PET-MAD-S 1.6 (machine-learned potential) predicts that OTi3Zn2 in #213 has a V/N of 13 A^3/atom.
r²SCAN+SOC gives K substituting for La (next to 4 Ga and 8 Si) in La2GaSi3 in Fmmm (12.5% K) a DOS within ~0.4 eV of EF of 0.493 states/eV per atom.
SCAN gives Re substituting for Te (ReTe) (site 1 of 3) in α-As2Te3 (1 out of 18) a computed electronic gap between occupied and empty levels of 0.000 eV.
SOGGA predicts that Cu4PdZn5 in #123 (remark: doubtful: it includes the strain energy of another functional's geometry) has an E_f of -0.2 eV/atom.
HSE12s gives the (11-20) surface of SrHSBr in P63mc (4.7 Å film) (remark: doubtful: it includes the strain energy of another functional's geometry) a surface energy of 0.3 J m-2.
r²SCAN+rVV10 predicts that I substituting for Br (IBr) (site 1 of 2) in Br6InKSr2 in #146 (1 out of 18) has a substitutional energy of 0.6 eV.
HSE06 predicts that a neutral Ge vacancy in SrCoRuGe2 in I-4m2 (25-atom cell) has a DOS within ~0.4 eV of EF of 0.314 states/eV per atom.
r2SCAN gives Al substituting for Ge (AlGe) in Ge12Pt4Sr in #204 (1 out of 24) a DOS within ~0.4 eV of EF of 0.465 states/eV per atom.